incorporated water (one molecule, as H2O or two hydroxyls) in low-density InGaZnO$_{4}$ glass (ρ = 5.24 g·cm⁻³), mean over sites beside voids | r2SCAN meta-GGA (remark: a learned potential made the glass; not checked against measurements, and a related check on crystals missed) | energy of the hydroxyl pair with respect to the undissociated molecule: -0.22 eV